| Crystal | Space group | System | Functional | Result |
|---|---|---|---|---|
| Ti3GaC2 MAX phase | - | - | r²SCAN | electric field gradient Vzz at Ga -15.3 ×10²¹ V/m²; EFG asymmetry parameter η at the Ga site 0.00; Ga NQCC (absolute value) 63.3 MHz; highest ν_NQR(Ga) 31.7 MHz; electric field gradient Vzz at C 0.43 ×10²¹ V/m²; EFG asymmetry parameter η at the C site 0.00 |
| orthorhombic Zr2NbRu3 | No. 65 | - | r²SCAN | mean imaginary part of the interband dielectric function from 800 to 2500 nm 35 |
| cubic Ca3Pd6Sn2 | No. 229 | - | r²SCAN | volume 21.0 Å³/atom |
| tetragonal Cu2SnSiAs4 | No. 82 | - | r²SCAN | volume 22.0 Å³/atom |
| tetragonal Ni6GaSi | No. 123 | - | r²SCAN | imaginary part of the interband dielectric function at 0.5 eV 28; imaginary part of the interband dielectric function at 0.75 eV 71; imaginary part of the interband dielectric function at 1 eV 81; imaginary part of the interband dielectric function at 1.25 eV 68; imaginary part of the interband dielectric function at 1.5 eV 49; imaginary part of the interband dielectric function at 2 eV 26 |
| monoclinic Sr2P3 | No. 14 | - | r2SCAN+rVV10 shifted to the HSE06 gap | a-axis refractive index at 589 nm 3.46; refractive index nb at 589 nm 3.88; index of refraction along c at a wavelength of 589 nm 4.16 |
| orthorhombic Np2SnF11 | No. 72 | - | r2SCAN+U | neptunium 6d density of states at the Fermi energy per eV per neptunium atom 0.015; neptunium 5f density of states at the Fermi energy per eV per neptunium atom 2.92; tin 5s density of states at the Fermi energy per eV per tin atom 0.010; tin 5p density of states at the Fermi energy per eV per tin atom 0.003; fluorine 2p density of states at the Fermi energy per eV per fluorine atom 0.026 |
| monoclinic LuYSi2O7 | No. 5 | - | r²SCAN | ΔE_hull 0.0 meV per atom; cohesive energy (E_coh) 6.92 eV/atom; mass per unit volume 5.11 g/cm^3 |
| tetragonal LiInSnSe4 | No. 82 | - | r2SCAN+rVV10 | In NQCC (absolute value) 3.09 MHz; highest ν_NQR(In) 0.515 MHz; electric field gradient Vzz at Sn 1.78 ×10²¹ V/m²; EFG asymmetry parameter η at the Sn site 0.00; electric field gradient Vzz at Se -30.8 ×10²¹ V/m²; EFG asymmetry parameter η at the Se site 0.75 |
| Mg2PaPuO8 | Cmmm | - | r²SCAN | ΔE to next VB (same spin) 0.57 eV |
| monoclinic ZnNiGaO4 | No. 15 | - | r2SCAN+U | C11 264 GPa; C12 169 GPa; C13 150 GPa; C22 262 GPa; C23 153 GPa; C33 253 GPa |
| Hf6CrSb2 | P-62m | - | r²SCAN | hafnium 5d density of states at the Fermi energy per eV per hafnium atom 0.60; chromium 3d density of states at the Fermi energy per eV per chromium atom 0.63; antimony 5s density of states at the Fermi energy per eV per antimony atom 0.004; antimony 5p density of states at the Fermi energy per eV per antimony atom 0.070 |
| tetragonal RuPdPt2 | No. 123 | 99Ru Mössbauer resonance | r²SCAN | δIS (Ru, rel. to Ru metal) -0.24 mm/s; Ru quadrupole coupling constant -0.09 mm/s; electric field gradient Vzz at Ru -1.18 ×10²¹ V/m²; EFG asymmetry parameter η at the Ru site 0.00 |
| tetragonal Zr5Rh4Pd | No. 123 | - | r²SCAN | volume 17.9 Å³/atom |
| tetragonal Mn2FeAl | No. 99 | - | r²SCAN | slope of ln(magnetic moment) vs. ln(volume) 0.85; bulk modulus (K) 99.8 GPa |
| Mn4NiAuN2 | P-6m2 | - | r²SCAN | 3d orbital population per Mn atom (occupied states) 5.4; Mn 3d-band center vs. EF (occupied states) -3.30 eV; 3d orbital population per Ni atom (occupied states) 8.9; Ni 3d-band center vs. EF (occupied states) -1.77 eV; 5d orbital population per Au atom (occupied states) 9.7; Au 5d-band center vs. EF (occupied states) -5.02 eV |